DFT results

At the LDA level, the (110) surface of Sc5CoAg4 (space group P4/mmm) (9.2 Å film) shows a mean density of states in a window of roughly ±0.2 eV centred on EF of 0.951 states/eV per atom and a highest spin moment of any atom of 0.002 Bohr magnetons.
At the PBEsol level, neutral antisite Ti on the Al sublattice (next to 3 Al, 2 Mo and 7 Ti) in Ti4MoAl3 (space group Cm, No. 8) (32-atom supercell) shows a mean density of states in a window of roughly ±0.4 eV centred on EF of 0.903 states/eV per atom.